crystal  case  functional  maximum Cl-Ti-Cl angle [degrees]
gaseous Ti(CH2tBu)Cl3⁻  doublet, anion of: trichloro(neopentyl)titanium  ωB97X-D3(BJ)  115